{"compound": "AlMe2Cl on F-terminated Si(100)-(2×1) with one F per dimer atom", "system": "coverage 0.85 per nm², intact", "method": "r²SCAN+rVV10", "remark": "not checked against measurements; at best metastable, as a reacted form is lower in r2SCAN+rVV10", "Ead with ½ E([AlMe2Cl]2) as the gas-phase reference [eV]": -0.20}
{"compound": "gas-phase abstraction Ru(dmpd)2 + H → Ru(CH3C(CH2)CHC(CH2)CH2)(dmpd) + H2", "system": "dmpd: 2,4-dimethylpentadienyl", "method": "ωB97X-D3(BJ)", "reaction entropy ΔSr (298 K, 1 bar) [J/(mol K)]": 33.7, "zero-point vibrational energy contribution to the heat of reaction [kJ/mol]": -9.9}
{"compound": "non-crystalline SiO2 with 4.1 surface OH groups per square nanometer", "system": "reaction O-H* + Mo(PhEt)2 → O-Mo(PhEt)(PhEt·H)* (Mo(PhEt)2 = bis(ethylbenzene)molybdenum) at a full inhibitor layer of trimethoxy(propyl)silane (bound by Si(nPr)(OMe)3 + H* → SiC5H13O2* + CH4O; 2.8 per nm²), less one molecule per cell,, 1.45 nm² cell", "method": "r²SCAN+rVV10", "remark": "an unconfirmed saddle; one patch of a glass that a learned potential made; the slab has a lower form", "TS bond length of the reacting H–C pair [Å]": 1.45, "TS bond length of the reacting Mo–O pair [Å]": 2.14, "TS bond length of the reacting O–H pair [Å]": 1.15, "TS bond length of the reacting Mo–C pair [Å]": 3.21}
{"compound": "180° wall with an (100) wall plane in the polar o-phase (Pca2_1) of Hf0.5Zr0.5O2", "system": "with the tetragonal pattern kept and the polar layers shifted by half a cell, cations ordered in planes that alternate along c, at -2% biaxial strain across the polar axis", "method": "r²SCAN+rVV10", "remark": "not checked against measurements", "calculated band gap Eg (of a single domain, on the supercell's k-mesh) [eV]": 4.5, "calculated band gap Eg (with the walls, on the supercell's k-mesh) [eV]": 4.5, "VBM shift relative to a single domain [eV]": 0.05, "CBO relative to a single domain [eV]": -0.02}
{"compound": "the reaction MoCpN(CO)* → MoCp(CO)* + N* on Mo(110)", "method": "harmonic transition-state theory on r²SCAN+rVV10//rev-vdW-DF2", "remark": "the same calculation in rev-vdW-DF2 missed its lab check on barriers", "log10(k1/s⁻¹), forward step, T = 200 °C": 4.4, "log10(k1/s⁻¹), forward step, T = 300 °C": 5.9, "log10(k1/s⁻¹), forward step, T = 400 °C": 7.0}
{"compound": "intermediate IM2 in the Si-O bond-breaking reaction of H2F3⁻(aq) with the SiO2 model cluster SiF3-OSiH3", "system": "3 further explicit waters, etchant at 1 mol/L, associative path; at this point: adduct", "method": "B3LYP-D4/C-PCM", "length of the Si–O bond to the leaving group [Å]": 1.801}
{"compound": "non-crystalline Al2O3 carrying 7.2 OH per nm² of surface", "system": "surface Al atom (bonded to 5 O, and to N of the adsorbate; 1.8 Å below the adsorbate-free surface's top heavy atom) beside intact adsorbed SiH2(NMe2)2, coverage 0.90 per nm²", "method": "HSE06 ΔSCF on r²SCAN+rVV10 geometries", "remark": "its lab check passed, but had no case like this; one small patch, and a learned potential made the glass; the surface is metastable, as it has a lower form", "Al 2p3/2 CLS relative to the substrate component [eV]": 0.60}
{"compound": "gas-phase reaction Pt(MeCp)(CH3)3 → Pt(CH3)2 + cyclo[C(CH3)CHCH(CH3)CHCH]", "method": "optB88-vdW//PBE0-D3(BJ)", "remark": "the same calculation in ωB97M-V missed its lab check on main-group barriers", "ΔH‡_298 (single step) [kJ/mol]": 179.5}
{"compound": "double sulfur vacancy on neighbouring sites of one atomic plane in unsupported monolayer GaS", "method": "HSE", "ground-state charge for electron chemical potential at midgap [e]": 0.00, "highest accessible stable charge state q [e]": 2, "minimum stable defect charge q_min [e]": -2}
{"compound": "the Σ5 (210)[001] symmetric tilt grain boundary in bcc Nb", "method": "r²SCAN", "largest interstitial void radius, measured to the nearest nucleus [Å]": 2.18}
{"compound": "TiO2 (anatase, (101) surface, no adsorbates)", "system": "ordered monolayer of the sulfonic acid C8H18O3S (R-SO3H → RSO3* + H*, R = octyl, H* on a surface anion), 5.17 molecules per nm², 2 per cell", "method": "rev-vdW-DF2", "remark": "this kind of calculation missed its lab check", "coating thickness t (highest atom of the surface before coating to highest atom of the monolayer, H ignored) [Å]": 12.1}
{"compound": "the reaction CpH* → (Cp)* + H* on Al-terminated Al3Ti(110)", "method": "harmonic transition-state theory on RPBE//rev-vdW-DF2", "remark": "a lower minimum than the products' lies just after the saddle", "lg(k_rev/s⁻¹) at 300 °C, site-normalised, unit coverages": 6.2}
{"compound": "wurtzite Ga0.75Sc0.25N doped with 2.08% Y on the cation sites", "system": "stress-free, one quasi-random Ga35Sc12YN48 cell, single domain", "method": "GGA-PBEsol", "remark": "the same calculation in r2SCAN+rVV10 missed its lab check", "piezoelectric charge constant d33 [pm/V]": 10.3, "piezoelectric charge constant d31 [pm/V]": -4.1, "piezoelectric charge constant d15 [pm/V]": -3.8, "substrate-clamped piezoelectric response d33,f along c [pm/V]": 6.39}
{"compound": "C_P in free-standing monolayer phosphorene", "method": "HSE", "remark": "depends on the cell's size; such values missed their lab check", "(+/0) defect level above the top of the valence band [eV]": -0.23, "(+/0) defect level below the bottom of the conduction band [eV]": 1.83, "vacuum-referenced (+1/0) charge transition level [eV]": -5.69}
{"compound": "polar orthorhombic (Pca21) HfO2 with Ti on 6.25% of the cation sites", "system": "(111) film at 0% biaxial strain, one quasi-random Hf30Ti2O64 cell, lowest unconstrained path found for polarization reversal in 32 formula units", "method": "DFT-LDA", "remark": "not checked against measurements", "ΔEsw (switching barrier) [meV per formula unit]": 49.5}
{"compound": "the gas-phase ligand exchange SiHCl3 + Al(N(CH3)2)3 → SiCl3N(CH3)2 + AlH(N(CH3)2)2", "method": "transition-state theory with Eckart tunneling on r²SCAN-D4//ωB97X-D3(BJ)", "remark": "not checked against measurements; part of the path wasn't followed, so the barrier may be higher; a far lower saddle may exist", "log₁₀[k∞(100 °C)/(cm³ molec⁻¹ s⁻¹)]": -17.6, "log₁₀[k∞(200 °C)/(cm³ molec⁻¹ s⁻¹)]": -17.1, "log₁₀[k∞(300 °C)/(cm³ molec⁻¹ s⁻¹)]": -16.8, "log₁₀[k∞(400 °C)/(cm³ molec⁻¹ s⁻¹)]": -16.6}
{"compound": "bare W(110) vs. amorphous Si3N4, NH2 and NH densities 4.3 and 4.3 nm⁻²", "system": "initial uptake of tetrakis(dimethylamido)hafnium after the inhibitor trichloro(propyl)silane (100 Pa; a full layer wherever it stays), precursor at 10 Pa", "method": "transition-state theory on r²SCAN+rVV10 (no better than guessing on published processes)", "remark": "this method missed its lab check on sticking probabilities; first steps on ideal surfaces, not a film's selectivity; one patch of a glass that a learned potential made; the slab has a lower form; this approach missed its lab check on selectivity; uptake on Si3N4 is rough; uptake on W(110) is rough", "base-10 logarithm of the uptake rate on W(110) relative to Si3N4 at 150 °C": 31.3}
{"compound": "the gas-phase dissociation SrMe2 → SrMe + CH3", "method": "PBE0-D3(BJ)//ωB97X-D3(BJ)", "remark": "not checked against measurements", "BDE(0 K) [eV]": 1.88}
{"compound": "amorphous Ga-Zn-O with Ga:Zn = 1:5", "system": "Zn atom (bonded to 5 O at 1.97 to 2.38 Å), defect-free, quenched sample 2", "method": "r²SCAN", "remark": "such values missed their lab check; a learned potential made the glass", "⁶⁷Zn C_Q [MHz]": -13.0, "asymmetry parameter η of the electric field gradient tensor": 0.65}
{"compound": "amorphous In-Zn-O with In:Zn = 1:1", "system": "O atom (bonded to 3 In and 1 Zn; to 2 In and 1 Zn without the defect; 2.63 Å from the defect) at interstitial H (charge -1; as H on metal; nearest metals Zn at 1.6 Å, Zn at 1.8 Å, In at 2.6 Å, In at 2.8 Å and Zn at 3.2 Å)", "method": "HSE06 on r²SCAN geometries", "remark": "such values missed their lab check; a learned potential made the glass; usually not the lowest form at this charge; includes a lasting rearrangement of the glass", "electric quadrupole coupling constant C_Q of the O-17 nucleus [MHz]": -2.30}
{"compound": "Heusler InLuPd2", "system": "r2SCAN structure", "method": "LAK + Boltzmann transport with a constant mean free path", "remark": "the same calculation in r2SCAN missed its lab check; the mean Hall coefficient's sign depends on the scattering that is assumed", "low-field Hall coefficient R0 at T = 295 K [×10⁻¹⁰ m³/C]": 0.864}
{"compound": "bare Cu(111)", "system": "inhibitor layer of pyrrole (bound by pyrrole → C4H4N* + ½ H2), 1.48 nm² cell, 0.7 molecules per nm²", "method": "r²SCAN+rVV10", "surface coverage θ from the molecules' van der Waals radii": 0.19, "widest opening diameter [Å]": 8.8, "mean molecular height above the surface, measured to the topmost atom [Å]": 2.6}
{"compound": "elementary step CNH2* + * → CNH* + H* on CoSi2(111) with Si termination", "method": "RPBE//rev-vdW-DF2", "ETS − EIS, with the adsorbed reactant as initial state [eV]": 1.23}
{"compound": "AlTi", "space_group": "P4/mmm, No. 123", "system": "bound F–vacancy pair, with the vacancy on the Al site,, F next to 4 Ti, including the vacancy's formation, F taken from F2 gas, removed Al referred to the pure element", "method": "r²SCAN", "remark": "not checked against measurements; run without spin, though r2SCAN would give the crystal moments", "solution energy without ZPE correction [eV]": -1.01, "ZPE-corrected solution energy [eV]": -0.99}
{"compound": "amorphous In-Zn-O with In:Zn = 1:3", "system": "In atom (with a share of the trapped electrons; neighbours O at 2.20, 2.25, 2.26, 2.27 and 2.38 Å; nearest metal Zn at 2.72 Å; 2.13 Å from the defect) at an O vacancy holding one H (charge -1; as H on metal; the missing O was bonded to 1 In and 3 Zn; nearest metals Zn at 1.5 Å, Zn at 2.0 Å, Zn at 2.1 Å, In at 2.1 Å and In at 3.5 Å)", "method": "r²SCAN", "remark": "such values missed their lab check, which had only other elements; a learned potential made the glass; it may ionize in a larger cell; metals trap two of the electrons, and in HSE06 such forms are almost never as stable as charge +1; the sign means little, as η is near 1", "¹¹⁵In NQCC (C_Q) [MHz]": 165, "asymmetry parameter η of the electric field gradient tensor": 0.93}
{"compound": "bare W(110) vs. methylated a-SiO2 as a SiOCH model (2.8 nm⁻² Si-CH3, 1.4 nm⁻² OH)", "system": "initial uptake of bis(ethylcyclopentadienyl)ruthenium after the inhibitor butanal (100 Pa; a full layer wherever it stays), precursor at 10 Pa", "method": "transition-state theory on rev-vdW-DF2//r²SCAN+rVV10 (no better than guessing on published processes)", "remark": "this method missed its lab check on sticking probabilities; first steps on ideal surfaces, not a film's selectivity; one patch of a glass that a learned potential made; the slab may have a lower form; this approach missed its lab check on selectivity; uptake on SiOCH may be too high; uptake on W(110) may be too high", "base-10 logarithm of the uptake rate on W(110) relative to SiOCH at 250 °C": -1.7, "base-10 logarithm of the uptake rate on W(110) relative to SiOCH at 350 °C": -2.2}
{"compound": "Ni(Me-amd) adsorbed on Al/Ni-terminated NiAl(110) precovered with 4.9 CN per nm²", "system": "1.64 nm² cell, Me-amd: N,N'-dimethylacetamidinate", "method": "optB88-vdW//rev-vdW-DF2", "remark": "the same calculation in rev-vdW-DF2 missed its lab check on clean surfaces; the clean surface's cell may differ in width; it binds differently on the clean surface", "change in E_ads with respect to the pristine surface (positive = less strongly bound) [eV]": -0.68}
{"compound": "fluorinated monoclinic HfO2(-111) surface with 18.3 F atoms per nm²", "system": "one impact of a neutral 15 eV Ar atom, incident along the normal, on a line that passes 1.14 Å from F 1.0 Å above the top and 1.30 Å from Hf 0.5 Å below the top, slab at 0 K, depths below the host's highest atom, negative above it", "method": "r²SCAN molecular dynamics", "remark": "the total energy wasn't well conserved; one trajectory, not a mean", "instantaneous slab kinetic energy (t = 1.3 fs) [eV]": 0.00, "instantaneous slab kinetic energy (t = 8.9 fs) [eV]": 0.00, "instantaneous slab kinetic energy (t = 16.7 fs) [eV]": 0.06, "instantaneous slab kinetic energy (t = 25.1 fs) [eV]": 1.57, "instantaneous slab kinetic energy (t = 35.6 fs) [eV]": 3.27, "instantaneous slab kinetic energy (t = 52.1 fs) [eV]": 6.58}
{"compound": "single gas-phase pair of neutral Ne and Al atoms", "system": "lowest electronic state found, head-on collision, by centre-of-mass energy", "method": "scalar-relativistic Hartree-Fock", "remark": "not checked against measurements", "closest-approach distance at 1000 eV [Å]": 0.3347, "closest-approach distance at 3000 eV [Å]": 0.2024}
{"compound": "clean (100) facet of TiN", "system": "ordered monolayer of the phosphonic acid C6H7O3P (R-PO(OH)2 → RPO3* + H2, R = phenyl)", "method": "BEEF-vdW on rev-vdW-DF2 geometries", "remark": "not checked against measurements; a small difference, which magnifies errors", "differential reaction energy per molecule from 3.20 to 3.74 molecules/nm² (negative = favorable) [eV]": 0.3, "differential reaction energy per molecule from 3.74 to 4.48 molecules/nm² (negative = favorable) [eV]": -2.2}
{"compound": "non-crystalline In–Ga–Zn oxide with [In]:[Ga]:[Zn] = 1:3:6", "system": "O atom (bonded to 1 Ga and 2 Zn; to 1 Ga and 3 Zn without the defect; 2.62 Å from the defect) at an O vacancy (charge 0; the missing O was bonded to 1 Ga and 3 Zn; nearest metals Zn at 2.1 Å, Zn at 2.1 Å, Zn at 2.5 Å, Ga at 2.6 Å and Ga at 3.1 Å)", "method": "HSE06 on r²SCAN geometries", "remark": "such values missed their lab check; a learned potential made the glass", "electric quadrupole coupling constant C_Q of the O-17 nucleus [MHz]": 3.00}
{"compound": "Ti-site-substituted SrTiO3 in the perovskite structure (3 Zr per 8 f.u.)", "system": "one quasi-random cell, stress-free, space group P1, pseudocubic axes a ≤ b ≤ c", "method": "PBEsol on r²SCAN+rVV10 geometries", "remark": "this method missed its lab check", "optical dielectric constant along the a axis": 5.37, "high-frequency dielectric constant along b": 5.38, "ε∞ along c": 5.43}